Compound, Space group, System, Method, Combined contribution of all hafnium atoms to the net spin magnetisation [electrons], Combined contribution of all oxygen atoms to the net spin magnetisation [electrons], Combined contribution of all sulfur atoms to the net spin magnetisation [electrons], Combined contribution of all zirconium atoms to the net spin magnetisation [electrons]
monoclinic HfO2, P21/c, "S on O's site next to Zr on Hf's site, charge -1, spin 1/2, on the O site with 3 Hf at a mean 2.08 Å, about C1 symmetry", HSE, 0.22, 0.28, 0.02, 0.48